First-principles data

r²SCAN + spin-orbit coupling predicts that Bi2OSe2 (P4/nmm) (remark: The undoped crystal's own electrons and holes change the coefficient by 10 μV/K or more up to 10¹⁹ per cm³ at 600 K and up to 10²⁰ at 900 K, and the second set's often at heavier doping and lower temperature too. Those values, of which some even have their sign reversed, hang on the gap, and on giving electrons and holes the same relaxation time. r2SCAN usually makes a gap too narrow. HSE06 gives these bands a gap of 0.48 eV) has an intrinsic charge-carrier density (ni, 300 K) of 1.6e+16 per cm³, an intrinsic charge-carrier density (ni, 600 K) of 1.6e+18 per cm³ and an intrinsic charge-carrier density (ni, 900 K) of 9.7e+18 per cm³.

HSE06 + spin-orbit coupling predicts that laitakarite (Bi4Se3) has an intrinsic charge-carrier density (ni, 300 K) of 9.4e+19 per cm³, an intrinsic charge-carrier density (ni, 600 K) of 1.1e+20 per cm³ and an intrinsic charge-carrier density (ni, 900 K) of 1.5e+20 per cm³.

HSE06 + spin-orbit coupling predicts that rock-salt lead monoselenide (Fm-3m) has an intrinsic charge-carrier density (ni, 300 K) of 9.6e+16 per cm³, an intrinsic charge-carrier density (ni, 600 K) of 1.5e+18 per cm³ and an intrinsic charge-carrier density (ni, 900 K) of 6.2e+18 per cm³.

r²SCAN + spin-orbit coupling predicts that CdSnSbP (Cc) (remark: The undoped crystal's own electrons and holes change the coefficient by 10 μV/K or more up to 10¹⁸ per cm³ at 600 K and up to 10¹⁹ at 900 K, and the second set's often at heavier doping and lower temperature too. Those values, of which some even have their sign reversed, hang on the gap, and on giving electrons and holes the same relaxation time. r2SCAN usually makes a gap too narrow. HSE06 gives these bands a gap of 0.56 eV) has an intrinsic charge-carrier density (ni, 300 K) of 7.4e+15 per cm³, an intrinsic charge-carrier density (ni, 600 K) of 3.2e+17 per cm³ and an intrinsic charge-carrier density (ni, 900 K) of 1.8e+18 per cm³.